D024 HfPd$_{3}$ (space group P6$_{3}$/mmc), substitutional Ta impurity at the Hf site (site 1 of 2), 8.33% Ta doping; GGA-PBE; unit cell dimension a 5.650 Å; cell length c 9.297 Å; average distance from the impurity site to the 12 nearest atoms 2.804 Å; ΔV$_{atom}$/V$_{atom}$ -0.248 %